Simulation summary

Al substituting for Zn in Sc4Co3Zn [P4/mmm] (1 in 4) was studied in DFT (r2SCAN) (remark: doubtful), where its substitution energy equals -0.27 eV.

Cu substituting for Hf (6-fold site) in Hf3Si2 [P4/mbm] (1 in 18) was studied in r²SCAN+rVV10 (remark: doubtful: it includes the strain energy of another functional's geometry), where its substitution energy equals 3.17 eV.

Within r²SCAN+rVV10, a Mn atom occupying a Ti lattice site (Mn_Ti) (site 2 of 2) in Ti8GaC4 [C2/m] (substituted fraction x = 1/16) is found to have a substitution energy of 1.97 eV.

Within PET-OMat-S (machine-learned potential), S substituting for Se in ScSe [P-6m2] (1 in 18) is found to have a substitution energy of -0.35 eV.

An Ag atom occupying a Ta lattice site (Ag_Ta) in AlB2-type TaB2 [P6/mmm] (substituted fraction x = 1/24) was studied in hybrid DFT (HSE06) (remark: doubtful), where its substitution energy equals 4.32 eV.

Within DFT (r2SCAN), a Pt atom occupying a Rh lattice site (Pt_Rh) (site 2 of 2) in NbRh [Pmma] (substituted fraction x = 1/12) is found to have a substitution energy of -0.61 eV.

Within hybrid DFT (HSE06), a Pb atom occupying a Ca lattice site (Pb_Ca) (13-fold site) in Ca4In2O [I4_1/amd] (substituted fraction x = 1/16) is found to have a substitution energy of 1.04 eV.

A Ga atom occupying a Ti lattice site (Ga_Ti) in Ti2C [I4_1/amd] (substituted fraction x = 1/16) was studied in PET-OMat-S (machine-learned potential), where its substitution energy equals 1.96 eV.

Within hybrid DFT (HSE06), In substituting for Ge (site 1 of 3) in Ca2Ir3NiGe4 [C222] (1 in 12) is found to have a substitution energy of 0.71 eV.

Within DFT (r2SCAN), a Sr atom occupying a K lattice site (Sr_K) in RbKAlF5 [Pmmm] (substituted fraction x = 1/4) is found to have a substitution energy of 0.93 eV.

Within PET-MAD-S 1.6 (machine-learned potential), a S atom occupying a Se lattice site (S_Se) (3-fold site) in In3Se4 [R-3m] (substituted fraction x = 1/16) (remark: doubtful: it includes the strain energy of another functional's geometry) is found to have a substitution energy of -0.11 eV.

Zn substituting for Ni (next to 9 Ni and 3 Sn) in Ni5Sn [R32] (1 in 20) was studied in TM (remark: doubtful: it includes the strain energy of another functional's geometry), where its substitution energy equals -0.14 eV.

A Ga atom occupying an Al lattice site (Ga_Al) in Sc6Al2N [Fm-3m] (substituted fraction x = 1/8) was studied in OFR2 (remark: doubtful: it includes the strain energy of another functional's geometry), where its substitution energy equals -0.29 eV.

Within WC, Zn substituting for Cu (9-fold site) in Sc3Cu4Sn2 [P31m] (1 in 12) (remark: doubtful: it includes the strain energy of another functional's geometry) is found to have a substitution energy of -0.40 eV.

Within r²SCAN-L, P substituting for As in Ba2Pt6GeAs [R-3m] (1 in 4) (remark: doubtful: it includes the strain energy of another functional's geometry) is found to have a substitution energy of -0.76 eV.

A La atom occupying a Pu lattice site (La_Pu) in PuGe3 [P4/mmm] (substituted fraction x = 1/8) was studied in DFT (PBEsol), where its substitution energy equals 0.49 eV.